Formula; System; Functional; Remark; Fermi-referenced Co 2p3/2 XPS binding energy calibrated to a single measured peak [eV]
pristine CoSi2(111) terminated by a complete Si–Co–Si triple layer; "surface Co atom (bonded to 7 Si, and to C of the adsorbate; 0.6 Å below the adsorbate-free surface's top heavy atom) beside intact adsorbed COS, θ = 0.91 nm⁻²"; PBEsol ΔSCF on r2SCAN+rVV10 geometries; "its lab check passed, but had no case like this; its calibration, in a metal, may not carry over; at best metastable, as a reacted form is lower"; 778.91
clean (0001) surface of cobalt; "surface Co atom (bonded to 9 Co, and to N of the adsorbate; 0.2 Å above the adsorbate-free surface's top heavy atom; one of 2 alike) beside intact adsorbed SiMe2(NMe2)2, θ = 1.19 nm⁻²"; PBEsol ΔSCF on r2SCAN+rVV10 geometries; "its lab check passed, but had no case like this; its calibration, in a metal, may not carry over; about the mean of a spin-split line"; 778.19